* In2AsSb [Pmc2_1, No. 26], (110) slab, 15.4 Å film: GGA-PBEsol surface energy σ 0.44 J/m^2